First-principles data

According to MS1, Ca3La6BC2Ga3 [C2/m] has a DOS near E_F (about ±0.4 eV) of 0.880 states/eV per atom.
According to HSE06+D3(BJ), alpha-krypton difluoride has a computed minimum direct band gap of 5.210 eV.
At the DFT (PBEsol) level, Ca2Ni6GaC [R-3m] shows an E_form of -0.27 eV/atom.
At the hybrid DFT (HSE06) level, HfGeN2O [Cc] shows a computed minimum direct band gap of 4.841 eV.